Computed values

gaseous ZrH(vinyl)3⁻, doublet, rearranged, anion of: hydridotrivinylzirconium | ωB97X-D3(BJ) | shortest d(Zr–H) 1.946 Å | shortest d(Zr–C) 2.191 Å